DFT results

WC run on Zr₄NiAg(101) slab (space group No. 124), 6.2 Å thick finished: N(E) within ~0.2 eV of EF = 1.261 states/eV per atom
DFT (r2SCAN) run on Ti3TaW4 (space group Cmm2), (010) surface, 9.0 Å film finished: N(E) within ~0.2 eV of EF = 1.268 states/eV per atom
r2SCAN+rVV10 run on Mg₄NiCu (space group No. 124) finished: formation energy per atom = -0.09 eV/atom
DFT (r2SCAN) run on Ba₂Pt₃ (space group No. 15), neutral platinum vacancy (site 2 of 2), periodic cell with 30 atoms finished: N(E) within ~0.4 eV of EF = 0.352 states/eV per atom
DFT (PBEsol) run on SrIn₂Ge₂O₈ (space group No. 147) finished: Voigt–Reuss–Hill shear modulus = 17.86 GPa, Hill Young's modulus EH = 49.83 GPa, elastic constant C11 = 113.0 GPa, elastic constant C12 = 66.74 GPa, elastic constant C13 = 60.74 GPa, elastic constant C33 = 107.6 GPa
SCAN+rVV10 run on Ag₂Al₂SSe₃ (space group No. 5), phosphorus-on-sulfur substitution, substitution level 1/4 (remark: doubtful: it includes the strain energy of another functional's geometry) finished: energy of substitution = 2.00 eV
r2SCAN+D3(BJ) run on HfTaS₂Se₂ (space group No. 8) finished: volume per atom = 22.1 Å^3/atom
hybrid DFT (HSE06) run on CaCuZnAl (space group No. 160), neutral copper vacancy, 32-atom simulation cell, with respect to the elemental phases (remark: doubtful: it includes the strain energy of another functional's geometry) finished: formation energy = 0.87 eV
SevenNet-0 (machine-learned potential) run on NaCaCoH₆(110) slab (space group No. 216), 7.3 Å thick finished: surface formation energy = 0.39 J m-2
MS1 run on Sr₃Pd₂As₃(001) slab (space group No. 63), 7.9 Å thick finished: WF = 3.98 eV
r2SCAN+D4 run on Cd₄ZnSeTe₄(010) slab (space group No. 8), 4.5 Å thick finished: ionization energy = 5.70 eV
DFT-LDA run on Pd₃NiSe₈ (space group No. 12), sulfur-on-selenium substitution (site 2 of 3), substitution level 1/24 finished: N(E) within ~0.4 eV of EF = 0.419 states/eV per atom
SCAN+rVV10 run on Ga₃Al₃B₂P₈ (space group No. 160), selenium-on-phosphorus substitution (site 1 of 8), substitution level 1/24 (remark: doubtful: the k-mesh, or the interpolation on it, may be too coarse) finished: total magnetic moment per cell = 0.250 μB, largest atomic spin magnetic moment = 0.038 μB
r2SCAN+D3(BJ) run on Ni2AsSe2 (space group P63/mmc), sheet, 1 layer finished: formation energy per atom = -0.27 eV/atom
DFT (r2SCAN) run on YZn₂Ga (space group No. 194) finished: volume per atom = 18.5 Å^3/atom
optB88-vdW run on NbV₂Ir₅ (space group No. 38) (remark: doubtful: it includes the strain energy of another functional's geometry) finished: formation energy per atom = -0.50 eV/atom